amorphous InGaZnO4 generated with a cooling rate of 3 K/ps, Zn atom (bonded to 4 O at 1.86 to 2.12 Å), quenched, defect-free, sample ID 1 | r2SCAN (remark: such values missed their lab check; a learned potential made the glass) | ⁶⁷Zn quadrupole coupling C_Q (eQV_zz/h) 33.0 MHz | electric-field-gradient (EFG) asymmetry η 0.77